First-principles data

r²SCAN+D3(BJ) run on V2TiMoS8 in Pmm2, P substituting for S (next to 2 Mo and 1 V), 6.25% P finished: DOS within ~0.4 eV of EF = 0.397 states/eV per atom, electron spin polarization in an energy window around EF = 17.63 %, total spin moment ms of the cell = 4.033 Bohr magnetons, maximum spin magnetic moment on a single atom = 0.945 Bohr magnetons
r2SCAN run on Mg5PbNb2Ir8 in #65, middle pair (remark: doubtful: the average over energy may be far from the value at the Fermi level itself, and can even change the other way) finished: DOS within ~0.4 eV of EF = 0.371 states/eV per atom
PBEsol run on Pd2Pt8Ag in #12 finished: DOS within ~0.4 eV of EF = 1.359 states/eV per atom
r²SCAN+SOC run on MgLaPd2 in #166, neutral V_Pd center, 64-site supercell finished: DOS within ~0.4 eV of EF = 0.446 states/eV per atom
r2SCAN run on LaPdCuSn2 in #67, Co_Pd center, on 1 of 6 sublattice sites finished: DOS within ~0.4 eV of EF = 0.441 states/eV per atom
r2SCAN run on Y8C4Bi in #12, neutral V_C center (site 2 of 2), 26-site supercell finished: DOS within ~0.4 eV of EF = 0.777 states/eV per atom
HSE06 run on Ti6GaSi in #187 finished: DOS within ~0.4 eV of EF = 0.535 states/eV per atom
optB88-vdW run on La2Au3Al4Ge in P-4m2 finished: DOS within ~0.4 eV of EF = 0.416 states/eV per atom
LDA run on AgInS2 in #31, As_S center (next to 1 Ag and 3 In), on 1 of 16 sublattice sites finished: DOS within ~0.4 eV of EF = 0.144 states/eV per atom
optB86b-vdW run on TaBSe in #166, neutral Ta_i center, 24-site supercell finished: DOS within ~0.4 eV of EF = 0.419 states/eV per atom
HSEsol run on SrMoNiP2 in I-4m2 finished: DOS within ~0.4 eV of EF = 0.355 states/eV per atom
r²SCAN+SOC run on LaScAgGa in #216 finished: DOS within ~0.4 eV of EF = 0.798 states/eV per atom
LDA run on Ti2MoNi9 in #123, neutral Ni_Ti center, 48-site supercell finished: DOS within ~0.4 eV of EF = 0.990 states/eV per atom
r²SCAN+rVV10 run on Zr2TiVN4 in R3m, Fe substituting for V, 1 in 4 (remark: doubtful: the cells may be in different spin or electronic states, so their differences needn't come from the stated change) finished: DOS within ~0.4 eV of EF = 0.393 states/eV per atom
HSE06 run on SrMgPdSi2 in #119, neutral Pd_Si center, 25-site supercell finished: DOS within ~0.4 eV of EF = 0.294 states/eV per atom
r2SCAN run on Au2Sn3 in #167, Ag_Au center, on 1 of 12 sublattice sites finished: DOS within ~0.4 eV of EF = 0.422 states/eV per atom